{"compound": "PdCaGeO₅", "space_group": "C2/c, no. 15", "method": "r2SCAN", "remark": "elastically unstable", "elastic modulus c46 [GPa]": 47.5}
{"compound": "Mo₅WNb₆", "space_group": "Immm, no. 71", "method": "r2SCAN", "elastic modulus c44 [GPa]": 57.0, "elastic modulus c55 [GPa]": 122, "elastic modulus c66 [GPa]": 56.9}
{"compound": "Sc₄C₂Sb", "space_group": "Cmcm, no. 63", "method": "r2SCAN", "elastic modulus c11 [GPa]": 178, "elastic modulus c12 [GPa]": 81.8, "elastic modulus c13 [GPa]": 75.5, "elastic modulus c22 [GPa]": 183, "elastic modulus c23 [GPa]": 68.8, "elastic modulus c33 [GPa]": 187}
{"compound": "MnNa₂Cl₆", "space_group": "R3̄, no. 148", "method": "r2SCAN+U+rVV10", "elastic modulus c15 [GPa]": 3.0}
{"compound": "RhNiY₄", "space_group": "C2/c, no. 15", "method": "r2SCAN", "remark": "elastically unstable", "elastic modulus c46 [GPa]": 4.3}
{"compound": "AuPt₂Fe", "space_group": "P4/mmm, no. 123", "method": "r2SCAN", "elastic modulus c11 [GPa]": 282, "elastic modulus c12 [GPa]": 133, "elastic modulus c13 [GPa]": 184, "elastic modulus c33 [GPa]": 249, "elastic modulus c44 [GPa]": 62.9, "elastic modulus c66 [GPa]": 45.7}
{"compound": "Mn₆Sr₁₂O₂₃", "space_group": "P1̄, no. 2", "method": "r2SCAN+U", "elastic modulus c45 [GPa]": 0.1, "elastic modulus c46 [GPa]": -0.4, "elastic modulus c56 [GPa]": -6.6}
{"compound": "C₂₀H₁₂Cd₃N₂O₁₂", "space_group": "P1̄, no. 2", "method": "r2SCAN+rVV10", "elastic modulus c45 [GPa]": 3.1, "elastic modulus c46 [GPa]": -6.1, "elastic modulus c56 [GPa]": -8.7}